Task: estimate the HSE06 (relaxed in HSE06) result for the F_O defect in a-In-Ga-Zn-O with a cation ratio of In:Ga:Zn = 3:1:1 (at an O site originally bonded to Ga at 1.83 Å, In at 2.07 Å, In at 2.20 Å) (remark: a learned potential made the glass; not checked against measurements; one site in one model).
Answer: reaction energy ΔE for V_O (charge 0) + ½F<sub>2</sub> → filled site (charge +1) with E<sub>F</sub> at the conduction band minimum (negative if favourable) -3.87 eV and reaction energy ΔE for V_O (charge +2) + ½F<sub>2</sub> → filled site (charge +1) with E<sub>F</sub> at the conduction band minimum (negative if favourable) -4.05 eV